Computed values

Crystal; Space group; Case; Method; Remark; Equilibrium activation energy Q for diffusion via Os vacancies in the Os-rich limit, measured from its lowest-energy site [eV]; Activation energy for Al-vacancy-mediated diffusion at equilibrium under Os-rich conditions, referenced to the most stable site [eV]; Activation energy for Os-vacancy-mediated diffusion at equilibrium under Al-rich conditions, referenced to the most stable site [eV]; Equilibrium activation energy Q for diffusion via Al vacancies in the Al-rich limit, measured from its lowest-energy site [eV]
OsAl; Pm-3m; tin impurity atoms dissolved, chemical potentials bounded by the elemental phases or spontaneous vacancy formation, competing compounds not considered; optB86b-vdW on r2SCAN geometries; "the same calculation in r2SCAN missed its lab check; this route is in doubt"; 4.28; 5.58; 3.39; 7.63